DFT results

Calculations on interstitial H in Nb4N3 [I4/mmm] (under 1 bar of H2, if no compound forms) with r2SCAN+rVV10 on rescaled r2SCAN geometries (remark: not checked against measurements; beyond the dilute limit, so only a formal value) yield a log₁₀ ceq (dissolved H atoms per host atom, T = 100 °C) of 3.2, a log₁₀ ceq (dissolved H atoms per host atom, T = 400 °C) of -0.1 and a log₁₀ ceq (dissolved H atoms per host atom, T = 800 °C) of -1.5.